Calculated properties

Q: What does r²SCAN give for Ba₂Sc₂O₅ in Pbam, no. 55?
A: The ΔEf is -3.42 eV/atom.

Task: estimate the r²SCAN result for Li₂V₆O₁₃ in C2/m, no. 12.
Answer: ΔEf -2.57 eV/atom

Task: estimate the r²SCAN result for Y₈Sc₂₃CrO₄₈ in P2, no. 3.
Answer: ΔEf -3.78 eV/atom

Q: What does r²SCAN+U give for Sc₂GaVO₆ in Ibca, no. 73?
A: The ΔEf is -3.11 eV/atom.

Task: estimate the r²SCAN result for AuSn₂P in R3̄m, no. 166.
Answer: ΔEf -0.06 eV/atom

Q: What does r²SCAN+rVV10 give for tetragonal BaO2 in I4/mmm?
A: The ΔEf is -2.17 eV/atom.
When it is measured, the formation enthalpy is -630 kJ/mol, or -2.18 eV/atom (tetragonal, 298 K).

Q: What does r²SCANh give for HgZn₁₅Si₈O₃₂ in P1, no. 1?
A: The ΔEf is -2.23 eV/atom.

Task: estimate the r²SCAN result for Pd₃Cu in I4/mmm, no. 139.
Answer: ΔEf -0.06 eV/atom

Task: estimate the r²SCAN result for In12(PClF5)(PF6)11 in Cm.
Answer: ΔEf -2.60 eV/atom

Task: estimate the r²SCAN result for FeSi₁₅(CN₂)₈N₁₆ in P1, no. 1.
Answer: ΔEf -0.69 eV/atom

Task: estimate the r²SCAN+rVV10 result for PbNb₁₂Se₁₆ in P1̄, no. 2.
Answer: ΔEf -0.98 eV/atom

Q: What does r²SCAN give for UFe₂Si₂ in I4/mmm, no. 139?
A: The ΔEf is -0.42 eV/atom.

Task: estimate the r²SCAN result for KMgAsO₄ in Pna2₁, no. 33.
Answer: ΔEf -2.12 eV/atom

Task: estimate the r²SCAN result for Ca₂CoRu₃B₄ in P4̄m2, no. 115.
Answer: ΔEf -0.38 eV/atom

Task: estimate the r²SCAN result for Ti2VC2 in C2/m.
Answer: ΔEf -0.76 eV/atom

Task: estimate the r²SCAN result for Ag₈Pt(BC₄N₄)₇(CN)₄ in P1, no. 1.
Answer: ΔEf 0.34 eV/atom